Simulation summary

GGA-PBE predicts that NiRhAl$_{2}$ [No. 225] has a V/N of 12.9 Å3/atom.
r²SCAN gives Ac$_{3}$Al$_{3}$Si$_{3}$O$_{12}$N$_{2}$ [No. 5] a V/N of 12.6 Å3/atom.
r2SCAN+rVV10 predicts that PbSnF$_{8}$ [No. 119] has a V/N of 12.2 Å3/atom.
r²SCAN gives TaW3B4 [Amm2] a V/N of 10.5 Å3/atom.
r²SCAN predicts that YPt$_{2}$Si [No. 62] has a V/N of 17.4 Å3/atom.
r²SCAN predicts that KLaBe$_{4}$N$_{4}$ [No. 124] has a V/N of 11.9 Å3/atom.
r²SCAN predicts that Li$_{2}$RuGe [No. 216] has a V/N of 12.8 Å3/atom.
r²SCAN gives BiHg$_{2}$Hf$_{4}$N$_{3}$ [No. 187] a V/N of 16.6 Å3/atom.